Computed values

r²SCAN with HSE06 band edges predicts that Si on Se's site in MgZn3Se4 (P-43m) (an ordered alloy, in the growth that favours it most, with chemical potentials relative to the elements of 0 eV for Si and -1.7 eV for Se) (remark: an unsure finite-size correction; not checked against measurements) has an E_form at the VBM (q = +4) of 0.26 eV.

r²SCAN with HSE06 band edges predicts that a Bi-on-Zn substitution in Zn7MgSe8 (No. 216) (at the 4b lattice site of an ordered alloy, with 4 selenium neighbours averaging 2.47 Å from the site, grown to favour this defect most, with bismuth at a chemical potential of 0 eV and zinc at -0.99 eV, taking the pure elements as zero) (remark: not checked against measurements) has an E_form at the VBM (q = +2) of -0.10 eV, an E_form at the VBM (q = +1) of -0.13 eV, an E_form at the VBM (q = -1) of 4.61 eV and a ΔH_f (E_F = E_VBM + E_g/2) of 1.12 eV.

r²SCAN with HSE06 band edges predicts that an Au-on-Al substitution in Al3InAs4 (No. 215) (ordered alloy, under the most favorable growth conditions for the defect, Δμ_Au = 0 eV and Δμ_Al = -1.17 eV relative to the elemental phases) (remark: a lower state may be missing; not checked against measurements) has an E_form at the VBM (q = +1) of 1.27 eV and an E_form at the VBM (q = 0) of 1.67 eV.

r²SCAN with HSE06 band edges predicts that Mn on Ba's site in tetragonal BaTiO3 (P4mm) (in the growth that favours it most, with chemical potentials relative to the elements of -1.56 eV for Mn and -4.28 eV for Ba) (remark: the perfect host is probably unstable at 0 K; not converged with the cell's size; not checked against measurements) has an E_form at the VBM (q = +2) of -1.61 eV.

r²SCAN with HSE06 band edges gives a Ta-on-Zr substitution in orthorhombic ZrPbO3 (best-case growth conditions for incorporation, μ_Ta = -5.25 eV and μ_Zr = -6.26 eV with the elemental standard states as zero) (remark: not checked against measurements) an E_form at the VBM (q = +1) of -2.20 eV, an E_form at the VBM (q = -1) of 5.38 eV, an E_form at the VBM (q = -2) of 9.20 eV and a ΔH_f (E_F = E_VBM + E_g/2) of -0.27 eV.

r²SCAN+rVV10 with HSE06 band edges gives a Si-on-Se substitution in Ge4SeS3 (No. 2) (ordered alloy, under the most favorable growth conditions for the defect, Δμ_Si = -1.06 eV and Δμ_Se = -0.48 eV relative to the elemental phases) (remark: not converged with the cell's size; not checked against measurements) an E_form at the VBM (q = -1) of 3.82 eV.

r²SCAN with HSE06 band edges gives an interstitial Fe atom in zinc-blende ZnS (optimal growth conditions for doping, Fe at 0 eV on a chemical-potential scale where the pure element is 0) (remark: a lower state may be missing; an unsure finite-size correction; not checked against measurements) an E_form at the VBM (q = +3) of -0.64 eV.

r²SCAN+rVV10 with HSE06 band edges gives a P-on-S substitution in orthorhombic Sb2S3 (4c site, 3 Sb neighbors, mean distance 2.72 Å, chemical potentials giving the lowest formation energy: Δμ(P) = 0 eV, Δμ(S) = -0.53 eV (elemental references)) (remark: an unsure finite-size correction; not checked against measurements) an E_form at the VBM (q = +5) of -2.38 eV.

r²SCAN with HSE06 band edges gives a Gd-on-Al substitution in Al8SbAs7 (No. 216) (ordered-alloy host, Wyckoff position 16e, coordinated by 4 As atoms (mean bond length 2.48 Å), growth limit most favourable to the defect, Δμ(Gd) = -2.36 eV, Δμ(Al) = 0 eV vs. the elemental phases) (remark: the guest's 4f shell is frozen; not checked against measurements) an E_form at the VBM (q = 0) of 1.86 eV and a ΔH_f (E_F = E_VBM + E_g/2) of 1.86 eV.

r²SCAN with HSE06 band edges predicts that a Sr-on-Si substitution in zircon (ZrSiO4) (best-case growth conditions for incorporation, μ_Sr = -5.91 eV and μ_Si = -7.11 eV with the elemental standard states as zero) (remark: not converged with the cell's size; not checked against measurements) has an E_form at the VBM (q = 0) of 7.35 eV, an E_form at the VBM (q = -2) of 12.17 eV and a ΔH_f (E_F = E_VBM + E_g/2) of 5.72 eV.

HSE06 predicts that Ta on Si's site in beta-Si3N4 (P63/m) (with the pure elements as reservoirs) (remark: a hybrid suits this metal reservoir poorly; not checked against measurements) has an E_form at the VBM (q = -4) of 22.47 eV.

r²SCAN+rVV10 with HSE06 band edges predicts that an interstitial P atom in ZnTe (optimal growth conditions for doping, P at 0 eV on a chemical-potential scale where the pure element is 0) (remark: a lower state may be missing; not checked against measurements) has an E_form at the VBM (q = +2) of 2.40 eV.

r²SCAN with HSE06 band edges + a polaron self-interaction correction predicts that interstitial K in ceria (CeO2) (Fm-3m) (in the growth that favours it most, with chemical potentials relative to the elements of -0.71 eV for K) (remark: a lower state may be missing; not checked against measurements) has an E_form at the VBM (q = 0) of 3.99 eV.

r²SCAN with HSE06 band edges predicts that an interstitial Si atom in ZnMgO2 (No. 26) (ordered alloy, at the chemical-potential limit that minimizes the defect formation energy, μ_Si = -3.1 eV referenced to the element) (remark: a lower state may be missing; the host itself is unstable; the chemical potentials are unsure; an unsure finite-size correction; not checked against measurements) has an E_form at the VBM (q = +4) of -5.25 eV, an E_form at the VBM (q = +3) of -2.36 eV, an E_form at the VBM (q = +2) of 0.09 eV and a ΔH_f (E_F = E_VBM + E_g/2) of 2.48 eV.

r²SCAN+rVV10 with HSE06 band edges predicts that a Ta-on-Al substitution in Al4Sb3As (No. 215) (ordered alloy, under the most favorable growth conditions for the defect, Δμ_Ta = -0.44 eV and Δμ_Al = -0.34 eV relative to the elemental phases) (remark: not checked against measurements) has an E_form at the VBM (q = +2) of 2.22 eV, an E_form at the VBM (q = +1) of 2.38 eV, an E_form at the VBM (q = 0) of 2.94 eV, an E_form at the VBM (q = -1) of 4.50 eV, an E_form at the VBM (q = -2) of 6.54 eV and a ΔH_f (E_F = E_VBM + E_g/2) of 2.94 eV.

r²SCAN with HSE06 band edges predicts that an interstitial Cl atom in ferroelectric NbLiO3 (No. 161) (optimal growth conditions for doping, Cl at -1.2 eV on a chemical-potential scale where the pure element is 0) (remark: a lower state may be missing; not checked against measurements) has an E_form at the VBM (q = +4) of -2.53 eV.

r²SCAN+rVV10 with HSE06 band edges gives an interstitial Co atom in InSb (optimal growth conditions for doping, Co at 0 eV on a chemical-potential scale where the pure element is 0) (remark: an unsure finite-size correction; a lower state may be missing; not checked against measurements) an E_form at the VBM (q = +1) of 1.49 eV and a ΔH_f (E_F = E_VBM + E_g/2) of 1.67 eV.

r²SCAN+rVV10 with HSE06 band edges predicts that an interstitial Ag atom in B1 PbS (optimal growth conditions for doping, Ag at 0 eV on a chemical-potential scale where the pure element is 0) (remark: a lower state may be missing; not checked against measurements) has an E_form at the VBM (q = +1) of 0.97 eV and a ΔH_f (E_F = E_VBM + E_g/2) of 1.37 eV.

r²SCAN+rVV10 with HSE06 band edges gives an O-on-Se substitution in orthorhombic Sb2Se3 (4c site, 3 Sb neighbors, mean distance 2.76 Å, chemical potentials giving the lowest formation energy: Δμ(O) = -2.42 eV, Δμ(Se) = -0.48 eV (elemental references)) (remark: a lower state may be missing; not checked against measurements) an E_form at the VBM (q = 0) of 0.80 eV and a ΔH_f (E_F = E_VBM + E_g/2) of 0.80 eV.

r²SCAN+rVV10 with HSE06 band edges gives Ir on Al's site in GaAlSb2 (P-4m2) (an ordered alloy, in the growth that favours it most, with chemical potentials relative to the elements of -1.59 eV for Ir and -0.48 eV for Al) (remark: the defect may not keep this charge in a larger cell; not checked against measurements) an E_form at the VBM (q = +2) of 3.26 eV.